Calculated properties

AlN, Li-Hf pair (Li_{Al}–Hf_{Al}), charge 0, spin 1/2, about C1 symmetry, nucleus: Al with 4 N at 1.87 to 1.89 Å, 1.89 Å from the atom with the most spin, the lower in isotropic coupling's size of 2 such by DD-PBE0 on HSE06 geometries (remark: the sign means little, as η is near 1) → quadrupole coupling eQVzz/h of ²⁷Al 3.24 MHz